Computed values

GaIn<sub>3</sub>N<sub>3</sub>As (#156) by r2SCAN meta-GGA → minimum optical phonon frequency ω<sub>min</sub> at the Γ point (imaginary modes negative) 33.71 cm⁻¹
AlB<sub>2</sub>P<sub>2</sub>Sb (#156) by HSE06 hybrid DFT → minimum optical phonon frequency ω<sub>min</sub> at the Γ point (imaginary modes negative) 102.5 cm⁻¹